* InBNP(11-20) surface in P3m1, No. 156, 5.1 Å thick film: MACE-MPA-0 (machine-learned potential) surface energy per unit area 0.54 J/m²
* TiNiSi2(100) surface in Pmn21, No. 31, 5.7 Å thick film: DFT (LDA) surface energy per unit area 1.84 J/m²
* Si3C(11-20) surface in R3m, No. 160, 16.5 Å thick film: DFT (LDA) (remark: doubtful: it includes the strain energy of another functional's geometry) surface energy per unit area 0.95 J/m²
* L12 Fe3Pt(111) surface, 4.2 Å thick film: SevenNet-l3i5 (machine-learned potential) surface energy per unit area 1.11 J/m²
* Mo2Cr(110) surface in I4/mmm, No. 139, 10.9 Å thick film: DFT-PBEsol (remark: doubtful) surface energy per unit area 3.21 J/m²
* ordered Rb0.5K0.5Cl(110) surface in P4/mmm, No. 123, 12.5 Å thick film: PW91 (remark: doubtful: it includes the strain energy of another functional's geometry) surface energy per unit area 0.07 J/m²
* ordered Hf0.5Ti0.5O2(001) surface in P2/c, No. 13, 10.2 Å thick film: DFT-r2SCAN surface energy per unit area 1.53 J/m²
* YRu2Si2 in I4/mmm, (100) surface, 8.3 Å film: DFT-r2SCAN surface energy per unit area 2.41 J/m²
* ordered Ge0.5Si0.5O2(110) surface in I41md, No. 109, 8.6 Å thick film: DFT-r2SCAN (remark: doubtful: it includes the strain energy of another functional's geometry) surface energy per unit area 1.25 J/m²
* ordered MgS0.5Se0.5(11-20) surface in P3m1, No. 156, 8.3 Å thick film: PET-OMAD-S (machine-learned potential) surface energy per unit area 0.49 J/m²
* Ru (ruthenium), (10-10) face, 9.3 Å thick film: PET-OMAD-S (machine-learned potential) surface energy per unit area 3.21 J/m²
* MnP-type nickel germanide(010) surface, 3.5 Å thick film: DFT-PBE (remark: doubtful: it includes the strain energy of another functional's geometry) surface energy per unit area 1.27 J/m²
* zinc-blende CdSe in F-43m, (110) surface, 10.7 Å film: PBE+D3(BJ) (remark: doubtful: it includes the strain energy of another functional's geometry) surface energy per unit area 0.47 J/m²
* tetragonal WO3 in P4/ncc, (100) surface, 5.2 Å film: DFT-r2SCAN surface energy per unit area 0.91 J/m²
* BaRh2AsP in I4mm, (100) surface, 4.0 Å film: DFT-PBEsol surface energy per unit area 1.13 J/m²
* HfZrN(100) surface in Pmn21, No. 31, 4.9 Å thick film: DFT-r2SCAN (remark: doubtful: it includes the strain energy of another functional's geometry) surface energy per unit area 2.38 J/m²
* ordered Hf0.5Zr0.5(11-20) surface in P-6m2, No. 187, 9.7 Å thick film: PET-OMat-S (machine-learned potential) surface energy per unit area 1.75 J/m²
* ordered Cs0.5Rb0.5H(11-20) surface in R-3m, No. 166, 4.3 Å thick film: RPBE (remark: doubtful: it includes the strain energy of another functional's geometry) surface energy per unit area 0.13 J/m²
* ordered AlSe0.5S0.5(100) surface in Pmn21, No. 31, 3.7 Å thick film: DFT-PBE surface energy per unit area 0.43 J/m²
* NbSn2(010) surface in Fddd, No. 70, 9.9 Å thick film: r²SCAN+rVV10 (remark: doubtful: it includes the strain energy of another functional's geometry) surface energy per unit area 1.37 J/m²
* MgZnO2 in I41/amd, (001) surface, 8.6 Å film: DFT-PBEsol (remark: doubtful: it includes the strain energy of another functional's geometry) surface energy per unit area 0.91 J/m²
* ZnTiO3 (zinc metatitanate) in Pna21, No. 33, (010) face, 7.6 Å thick film: MACE-MPA-0 (machine-learned potential) surface energy per unit area 1.03 J/m²
* alpha-lithium aluminate(11-20) surface, 4.2 Å thick film: DFT-PBEsol (remark: doubtful: it includes the strain energy of another functional's geometry) surface energy per unit area 2.32 J/m²
* Tl4V2O7 in P-3m1, (10-10) surface, 10.5 Å film: DFT-PBE surface energy per unit area 0.16 J/m²
* GaAlN2 in P3m1, (11-20) surface, 7.9 Å film: DFT-PBE surface energy per unit area 1.91 J/m²
* SiO2 (silica) in I-4, No. 82, (110) face, 6.3 Å thick film: DFT-PBEsol (remark: doubtful: it includes the strain energy of another functional's geometry) surface energy per unit area 1.70 J/m² [measured: SiO2 (amorphous): mean surface energy = 0.26 J/m² (296 K, total surface energy, anhydrous, heat of solution)]
* Pt2Mo-type VNi2 in Immm, (110) surface, 10.3 Å film: MEAM (force field) surface energy per unit area 2.00 J/m²
* Hf2CN(11-20) surface in R-3m, No. 166, 8.0 Å thick film: DFT-PBEsol surface energy per unit area 3.49 J/m²
* IrNiGeSi(010) surface in Pmc21, No. 26, 17.8 Å thick film: DFT-PBEsol surface energy per unit area 2.73 J/m²
* AgCuAl3 in P3m1, (11-20) surface, 6.3 Å film: DFT (LDA) (remark: doubtful: it includes the strain energy of another functional's geometry) surface energy per unit area 1.09 J/m²
* anti-CdCl2-type diyttrium carbide(11-20) surface, 10.7 Å thick film: DFT (LDA) (remark: doubtful: it includes the strain energy of another functional's geometry) surface energy per unit area 1.40 J/m²
* ordered Hf1.5Ti0.5N(010) surface in Amm2, No. 38, 15.0 Å thick film: PET-OMat-S (machine-learned potential) surface energy per unit area 2.00 J/m²